Simulation summary

GaCrO$_3$ (R$\bar{3}$, rhombohedral) by r²SCAN -> largest atomic moment 2.39 μB, magnetisation 0.00 T, lead of parallel spins over the best other order -49 meV per magnetic atom
ZrVSi (P4/nmm, tetragonal) by r²SCAN (remark: the magnetic order is undecided) -> largest atomic moment 0.33 μB, magnetisation 0.00 T, size of the spin polarisation at Fermi level 0.00 %, lead of parallel spins over the best other order 0.0 meV per magnetic atom
chromium oxide trifluoride (P4$_1$, tetragonal) by r2SCAN+U -> largest atomic moment 0.89 μB, magnetisation 0.20 T, lead of parallel spins over the best other order 2 meV per magnetic atom
SrCu3Sn4O12 (Im-3) by r2SCAN+U -> largest atomic moment 0.70 μB, magnetisation 0.15 T, lead of parallel spins over the best other order 1 meV per magnetic atom
Y$_4$CoGa$_3$ (Pmm2, orthorhombic) by r²SCAN -> largest atomic moment 1.60 μB, magnetisation 0.06 T, size of the spin polarisation at Fermi level 10 %, lead of parallel spins over the best other order 5 meV per magnetic atom
Sc$_7$Ge$_2$Te$_2$ (Imm2, orthorhombic) by r²SCAN -> largest atomic moment 0.41 μB, magnetisation 0.00 T, size of the spin polarisation at Fermi level 0.00 %, lead of parallel spins over the best other order -10 meV per magnetic atom
Li$_4$Co$_3$Sn$_3$Nb$_2$O$_{16}$ (Cm, monoclinic) by r2SCAN+U -> largest atomic moment 2.58 μB, magnetisation 0.00 T, lead of parallel spins over the best other order -8 meV per magnetic atom
MgRuO$_4$ (P2/c, monoclinic) by r²SCAN -> largest atomic moment 0.83 μB, magnetisation 0.00 T, lead of parallel spins over the best other order -53 meV per magnetic atom
K$_2$MoF$_5$ (C2/c, monoclinic) by r2SCAN+U -> largest atomic moment 1.73 μB, magnetisation 0.00 T, lead of parallel spins over the best other order -2 meV per magnetic atom
TiMn (Pm-3m) by r²SCAN (remark: the magnetic order is undecided) -> largest atomic moment 2.53 μB, magnetisation 0.40 T, size of the spin polarisation at Fermi level 76 %, lead of parallel spins over the best other order 1 meV per magnetic atom
BaCu$_8$Mg$_2$V$_6$O$_{26}$ (Pm, monoclinic) by r2SCAN+U -> largest atomic moment 0.71 μB, magnetisation 0.00 T, lead of parallel spins over the best other order -10 meV per magnetic atom
MnCrF5 (C2/c) by r2SCAN+U (remark: the magnetic order is undecided) -> largest atomic moment 4.18 μB, magnetisation 1.03 T, lead of parallel spins over the best other order 0.0 meV per magnetic atom
CaNi$_5$ (P6/mmm, hexagonal) by r2SCAN+rVV10 -> largest atomic moment 0.62 μB, magnetisation 0.38 T, size of the spin polarisation at Fermi level 69 %, lead of parallel spins over the best other order 30 meV per magnetic atom
Ba$_3$CrO$_5$ (I4/mcm, tetragonal) by r2SCAN+U -> largest atomic moment 1.49 μB, magnetisation 0.00 T, lead of parallel spins over the best other order -1 meV per magnetic atom
PrCr$_2$Si$_2$C (P4/mmm, tetragonal) by r²SCAN (remark: 4f moments left out) -> largest atomic moment 1.50 μB, magnetisation 0.00 T, size of the spin polarisation at Fermi level 0.00 %, lead of parallel spins over the best other order -13 meV per magnetic atom
Rb$_2$CrO$_3$ (C2/c, monoclinic) by r²SCAN (remark: the magnetic order is undecided) -> largest atomic moment 1.55 μB, magnetisation 0.23 T, lead of parallel spins over the best other order 0.0 meV per magnetic atom